First-principles data

Q: What does rMS-RPBEl give for a (11-20)-oriented surface of Co2 Ni1 Pd1 (space group #187) (7.7 Å thick film)?
A: The WF is 4.17 eV.

Task: estimate the HSE06 hybrid DFT result for a (10-10)-oriented surface of C1 La3 Sb1 (space group #194) (18.1 Å thick film).
Answer: WF 3.00 eV

Q: What does HSE06 hybrid DFT give for a (001)-oriented surface of Ca3 Y1 (space group #129) (21.5 Å thick film)?
A: The WF is 2.84 eV.

Q: What does DFT (PBEsol) give for a (100)-oriented surface of In1 Pu2 Rh2 (space group #127) (11.1 Å thick film)?
A: The WF is 3.21 eV.